{"compound": "monoclinic HfO2", "space_group": "P21/c", "system": "Ca on Hf's site next to Ta on Hf's site, charge -1, atom: O with 1 Ta at 1.96 Å, 1 Hf at 2.01 Å and 1 Ca at 2.21 Å, 2.0 Å from the defect", "method": "r2SCAN meta-GGA", "ground-state q_Bader(O) [e]": -1.24, "defect-induced change in the Bader charge on oxygen [e]": 0.05}
{"compound": "hydroxylated (-111) face of monoclinic-phase ZrO2 bearing 4.5 bridging OH groups per square nanometer", "system": "surface O atom (bonded to 3 Zr, and to Zr of the adsorbate; 1.0 Å below the adsorbate-free surface's top heavy atom) beside the adsorbed product of the step O-Zr(C5H5)(NMe2)2* → O-ZrH(C5H5)(NMe2)* + MeN=CH2 (earlier: ZrCp(NMe2)3 binds at O-H and loses NMe2 as HNMe2), coverage = 0.75/nm2", "method": "r2SCAN on r2SCAN+rVV10 geometries", "remark": "the product may have lower forms", "ground-state partial charge on O from Bader analysis [e]": -1.35, "Bader charge on O in the core-hole state, including the charge of the hole [e]": -0.84}
{"compound": "β-Si3N4 (0001) with surface densities of 6.0 nm⁻² for OH and 6.0 nm⁻² for NH", "system": "surface O atom (bonded to H and Si, and to Ga of the adsorbate; accepting an H bond from N, donating an H bond to N; 0.1 Å below the adsorbate-free surface's top heavy atom) beside intact adsorbed GaMe3, coverage = 0.67/nm2", "method": "r2SCAN on r2SCAN+rVV10 geometries", "remark": "the surface is metastable, as it has a lower form", "ground-state partial charge on O from Bader analysis [e]": -1.51, "Bader charge on O in the core-hole state, including the charge of the hole [e]": -0.93}
{"compound": "hydroxylated α-Al2O3(0001) surface with 15.3 bridging OH groups per nm²", "system": "surface O atom (bonded to 2 Al, and to W of the adsorbate; accepting an H bond from O; level with the adsorbate-free surface's top heavy atom) beside the adsorbed product of the step O-WCl4* + H2O → O-WCl3(OH)* + HCl (earlier: WCl5 binds at O-H and loses Cl as HCl), coverage = 0.73/nm2", "method": "r2SCAN on r2SCAN+rVV10 geometries", "remark": "the product may have lower forms", "ground-state partial charge on O from Bader analysis [e]": -1.33, "Bader charge on O in the core-hole state, including the charge of the hole [e]": -0.83}